La-doped wurtzite Al0.75Sc0.25N with La on 16.7% of cation sites ((0001) thin film under +1% biaxial strain, one quasirandom Al28Sc12La8N48 supercell) was studied in r2SCAN+rVV10, where its density equals 4.137 g/cm³, its effective polar phonon frequency (perpendicular to c) equals 479 cm-1 and its effective polar phonon frequency (along c) equals 408 cm-1.
the tetragonal (P42/nmc) phase of HfO2 doped with Ba on 3.12% of cation sites, with 1.56% of the O sites vacant for charge compensation (on a (111) polar-phase template at -3% epitaxial strain, in its own energetically favored orientation, one Hf31BaO63 quasirandom configuration) was studied in r2SCAN+rVV10 (remark: the tetragonal cell is distorted, and is tetragonal only on average), where its density equals 10.545 g/cm³ and its effective polar phonon frequency equals 275 cm-1.